Simulation summary

1. Na₂Ba₆BiSbO₁₂ [R3̄]: SevenNet-l3i5 (machine-learned potential) elastic stiffness constant C44 35.03 GPa, isotropic Poisson ratio (VRH) 0.287, polycrystalline longitudinal sound velocity 4.648 km s⁻¹, aggregate shear-wave velocity VS 2.540 km s⁻¹, Debye temperature ΘD from the average sound velocity 323.9 K
2. ordered Sn₀.₄Ge₀.₂Si₀.₄ [R3m], ε_biax = +2% in the (0001) plane: DFT (PBEsol) electronic density of states near the Fermi level (within about 0.2 eV) 0.046 states/eV per atom, strain energy 8.545 meV per atom, average of the two in-plane principal stresses (tension taken as positive) 2.606 GPa
3. TiCoSi4 [Amm2]: SevenNet-l3i5 (machine-learned potential) heat of formation -0.38 eV per atom
4. Ba₃Cd₂Bi₃ [P4̄m2]: DFT (PBE) mass per unit volume 6.603 g/cm³, average distance from each atom to its closest neighbor 3.495 Å, lattice parameter a 4.967 Å, c-axis lattice parameter 12.88 Å, mean radius of the first coordination shell around the cadmium site 3.466 Å
5. Co₂AgAl [Fm3̄m]: DFT (PBEsol) V/N 12.5 Å³/atom
6. LaPdCdCu [F4̄3m]: rSCAN electronic density of states near the Fermi level (within about 0.2 eV) 0.511 states/eV per atom, Fermi velocity averaged over the Fermi surface 5.718 10⁵ m/s
7. rhombohedral BaTiO₃ [R3m]: rSCAN relative total energy (P4mm phase taken as zero) 0.07 meV per atom
8. BaSnCO [P3m1]: DFT (PBE) computed band gap Eg 0.00 eV
9. ordered Mg₀.₅Zn₀.₅O [Cm], ordered Cm structure with 50% unlike-atom pairs: DFT (PBEsol) V/N 11.9 Å³/atom
10. MnFePd [I4mm]: DFT (PBE) electronic density of states near the Fermi level (within about 0.4 eV) 1.151 states/eV per atom, maximum site-projected spin moment 2.560 μB
11. In₂Ge₂O₅ [P3̄m1]: rVV10 V/N 14.0 Å³/atom
12. TiWN2 [P3m1]: DFT (PBE) lattice parameter a 3.061 Å, c-axis lattice parameter 5.900 Å, mass per unit volume 9.007 g/cm³, average distance from each atom to its closest neighbor 1.950 Å